1. Pt4Ni3Pd3Cu2 (space group I4/mmm): DFT-r2SCAN (remark: doubtful) average volume per atom 13.6 Å^3/atom